r2SCAN meta-GGA run on L12-ordered CuAu3 finished: ρ = 16.85 g/cm3, energy relative to competing phases = 13 meV/atom, E_coh = 3.56 eV/atom, DOS at EF = 0.27 per eV per atom
r²SCAN+rVV10, from the Fermi surface run on Ba3Ag2 (space group #148) finished: ⟨ħω_p⟩ = 1.74 eV